formula & space group & system & method & electron work function [eV] & measured \\
\hline
IrCo2 & C2/c & (001) surface, 10.4 Å film & GGA-PBE & 5.14 & - \\
trigonal AuCuSn2 (10-10) & P-3m1, trigonal & slab thickness = 7.3 Å & GGA-PBEsol & 4.25 & - \\
LiAg2Ge & - & (110) film, about 9 Å thick & SCAN & 4.31 & - \\
theta-TaN (11-20) & P-6m2, hexagonal & slab thickness = 10.2 Å & GGA-PBEsol & 4.48 & TaN (phase not stated): work function 4.3 eV (film, approximate, gate metal) \\